Calculated properties

surface reaction SiHCl3(ads) → SiCl3(ads) + H(ads) on Co/Si-terminated CoSi(100) with 13.7 Si adatoms per nm², periodic surface cell of 1.17 square nanometres by optB88-vdW//rev-vdW-DF2 (remark: the same calculation in rev-vdW-DF2 missed its lab check on clean surfaces' barriers; it binds differently on the clean surface; the clean surface's value is doubtful) → transition-state energy relative to that on the clean surface, both referenced to the gas phase 1.25 eV
hexagonal AlV2C (P63/mmc), tantalum interstitial migration by PBEsol on r²SCAN geometries (remark: not checked against measurements) → migration energy in the (001) plane 1.66 eV, E_m (3D), upper bound 5.26 eV, transition-state solution energy of Ta, highest saddle, vs. elemental bulk Ta 5.91 eV
an intermediate of the gas-phase ligand exchange WBr5 + Al(CH3)2Cl → WBr4Cl + Al(CH3)2Br, doublet, with both the old and the new bonds by ωB97X-D3(BJ) → entropy relative to the separated reactants at 298 K and 1 bar -195.3 J/(mol K), Hirshfeld fragment charge (first reactant) 0.06 e, net spin population (α − β) on the first reactant moiety 0.97
monolayer MoS2, with one top S in 16 missing, reaction ZnEt2 → ZnEt* + Et* (dissociative adsorption), 1.40 nm² simulation cell by rev-vdW-DF2//r²SCAN+rVV10 (remark: r2SCAN+rVV10 missed its lab check on barriers) → energy barrier measured from the adsorbed state 1.18 eV, TS energy vs. separated reactants 0.64 eV, overall barrier height, largest energy difference between any state and a later, higher one 1.19 eV
diamond-cubic Ge (Fd-3m), indium-indium pair (InGe–InGe), total spin moment of 0 μB in the 0 charge state and 1 μB in the -1 charge state by r2SCAN (remark: the pair isn't bound at some charges; this method missed its lab check) → (0/-) CTL above the VBM 0.14 eV, (0/-) CTL below the CBM 0.31 eV
the gas-phase dissociation Co(NMe2)⁺ → Co + NMe2⁺ (rearranged) by ωB97M-V//ωB97X-D3(BJ) (remark: not checked against measurements) → E_diss at 0 K 1.44 eV
an As vacancy near the interface of Al2O3 on As-terminated In0.5Ga0.5As(001), 3.8 Å into the In0.5Ga0.5As from interface 1, the upper As-terminated (001) face of In0.5Ga0.5As against Al2O3, at a site bonded to 2 Ga + 2 In by HISS (remark: one site in one model; one charge is only metastable; includes a wider rearrangement of the stack; not converged with the cell's size; the same calculation in HSE06 missed its lab check) → energy of the -1/-2 transition level relative to the valence-band edge of In0.5Ga0.5As 0.98 eV
single Au atom adsorbed on the Cu(110) surface at a biaxial tensile strain of 3% by transition-state theory on r²SCAN+rVV10 (remark: not checked against measurements) → single-path hopping rate in the most favourable direction at 25 °C 610000 s⁻¹, single-path hopping rate in the most favourable direction at 100 °C 1.2e+07 s⁻¹, single-path hopping rate in the most favourable direction at 250 °C 3.3e+08 s⁻¹, single-path hopping rate in the most favourable direction at 400 °C 2.1e+09 s⁻¹
monoclinic ZrO2, titanium-oxygen pair (Ti_Zr–O_i), charge -1, spin 1/2, about C1 symmetry, nucleus: O with 3 Zr at 2.05 to 2.18 Å, 2.53 Å from the atom with the most spin by r²SCAN on HSE06 geometries (remark: this charge is never the stable one; in a test radical the isotropic part was over 25% off the all-electron value) → ¹⁷O isotropic hyperfine coupling constant -9.63 MHz, anisotropic part b of the ¹⁷O hyperfine interaction (A∥ = a_iso + 2b) -6.80 MHz
(101)-oriented alpha-cristobalite SiO2 with a silanol number of 4.9 OH/nm2 (all single silanols), reaction O-H* + TiCp(NMe2)3 → O-Ti(C5H5)(NMe2)2* + HNMe2 (first ligand exchange), computational cell spanning 1.63 nm^2 by RPBE//r²SCAN+rVV10 (remark: r2SCAN+rVV10 missed its lab check on barriers; a barrierless path may exist; a higher saddle may lie on the way; the saddle covers only a later part of the step) → forward barrier relative to the initial state of the path 0.35 eV, energy of the transition state with respect to the infinitely separated reactants 0.53 eV
(2×1) Si(100) with one hydrogen atom chemisorbed on each atom of the surface dimers, etch step (*Si)2(*SiH)Si• + CHF3(g) → (*Si)2(*SiH)SiF + CHF2(g) (the dangling bond taking F from CHF3), lateral cell size: 1.18 nm² by HSE06-D3(BJ)//r²SCAN+rVV10 with a ωB97M-V cluster correction (remark: not checked against measurements) → energy of adsorption before reaction (negative = favourable) -0.15 eV, reaction energy from separated reactants to separated products -0.32 eV, reaction energy before product desorption (relative to isolated reactants) -0.49 eV, desorption energy E_des of the volatile product 0.17 eV
amorphous gallium zinc oxide with an atomic Ga:Zn ratio of 1:5, Zn atom (bonded to 4 O and 1 H; to 4 O without the defect; 2.02 Å from the defect) at interstitial H (charge -1; as H on metal; nearest metals Zn at 1.7 Å, Zn at 2.0 Å, Zn at 2.4 Å, Zn at 2.5 Å and Zn at 2.9 Å) by r2SCAN (remark: such values missed their lab check; a learned potential made the glass; usually not the lowest form at this charge) → C_Q (e²qQ/h) of ⁶⁷Zn -16.9 MHz, quadrupole asymmetry parameter η 0.74
bare wurtzite ZnO(10-10), reaction SiCl3* → SiCl2* + Cl* (further dissociation; following Si2Cl6 → SiCl3* + SiCl3*; the grafted Si is bonded to one O of the surface; SiCl3 = trichlorosilyl), 1.34 nm² cell by RPBE//r²SCAN+rVV10 (remark: not checked against measurements) → E_a 0.39 eV, energy barrier of the reverse step 1.34 eV
HF2⁻-induced splitting of the Si–N bond of the water-solvated silicon nitride cluster Si(NHSiH3)2(NH2)-NHSiH3, with 3 extra explicit water molecules and 1 M etchant, via an associative route by ωB97M-V/SMD//B3LYP-D4 (remark: this method missed its lab check; probably overstates the barrier, as another protonated group would leave first; ωB97M-V's Si-N barriers are far below those from measured etch rates) → gas-phase electronic contribution to the activation free energy at 25 °C 89.8 kJ mol⁻¹, implicit solvation term in ΔG‡ (25 °C) -12.6 kJ mol⁻¹, zero-point energy contribution to the Gibbs free energy of activation at 25 °C -2.8 kJ mol⁻¹, thermal contribution to the activation enthalpy (excluding zero-point energy) at 25 °C -4.1 kJ mol⁻¹
tetragonal HfSiO4 (I41/amd), fluorine-nitrogen pair (FO–NO), charge -1, spin 1/2, about Cs symmetry, nucleus: O with 1 Si at 1.64 Å and 2 Hf at 2.07 to 2.34 Å, 2.88 Å from the atom with the most spin, mean of 2 alike by DD-PBE0 on HSE06 geometries (remark: this charge is never the stable one) → ¹⁷O isotropic hyperfine coupling constant -46.4 MHz, anisotropic part b of the ¹⁷O hyperfine interaction (A∥ = a_iso + 2b) -9.25 MHz, e²qQ/h for ¹⁷O -2.94 MHz, local spin population from Voronoi analysis 0.067 electrons
a-SnO2, one Ne atom, energetically preferred site in one glass model, centered 2.35 Å from the nearest atom of the unperturbed network, closest approach Ne–O at 2.45 Å by rev-vdW-DF2 on r²SCAN+rVV10 geometries (remark: not checked against measurements; a learned potential made the glass) → incorporation energy E_inc (free-gas reference, negative means bound) 0.71 eV
a single Pd adatom at an A step (with a square microfacet) of Ir(111) by PBEsol → energy at the lower step edge relative to the terrace -1.051 eV
C replacing O, plus added F, near the interface of an amorphous SiO2 layer on amorphous InGaZnO4, a-InGaZnO4 side of interface 1, d = 5.4 Å by HSE06 (remark: one site in one model; includes a wider rearrangement of the stack; an unsure charge correction; its depth differs with its charge; not checked against measurements) → dissociation energy for release of a free F atom, defect charge q = +4 in both initial and final states 2.93 eV, detachment energy of fluorine as a free atom when the Fermi level lies at the conduction band edge of amorphous InGaZnO4 5.29 eV
*CH3C(O)2CHC(CH2)O + *O → *CH3C(O)2CHC(CH)O + *OH on Rh(100) by RPBE//rev-vdW-DF2 (remark: not checked against measurements) → reaction energy relative to isolated adsorbed species, without coadsorbate interactions 0.12 eV
Hf0.5Zr0.5O2 with the monoclinic P21/c structure, Sr acceptors on 3.12% of the cation sublattice, O-site vacancies (1.56%) providing charge compensation, on a (001) polar-phase template at +3% epitaxial strain, in its own energetically favored orientation, one Zr16Hf15SrO63 quasirandom configuration by LDA (remark: not checked against measurements) → energy relative to the polar orthorhombic Pca2_1 film -96.2 meV per formula unit
reaction Zr(N(CH3)2)2(Cp)* → Zr(N(CH3)2)2* + (Cp)* on Al-terminated D023-ZrAl3(110) by rev-vdW-DF2 (remark: this method missed its lab check; the saddle has no imaginary mode on a rigid slab) → transition-state energy relative to the adsorbed reactant 2.33 eV
hexagonal NbN (P-6m2), manganese diffusing by the vacancy mechanism, substitutional on the Nb site, paired with V_Nb by RPBE on r²SCAN geometries (remark: the same calculation in r2SCAN missed its lab check) → activation energy of diffusion at a fixed vacancy concentration 2.31 eV
gaseous YCl2(OtBu), name: (tert-butoxo)dichloroyttrium by ωB97M-V without VV10//ωB97X-D3(BJ) (remark: not checked against measurements) → mean static electronic polarisability 17.9 Å³
tetragonal AlInP2 (P-4m2), tin-on-phosphorus substitution (SnP), μ_i = μ_i(pure element) for every species by r²SCAN with HSE06 band edges (remark: not checked against measurements) → midgap formation energy 2.50 eV, favoured charge state with the Fermi energy at the middle of the band gap -1 e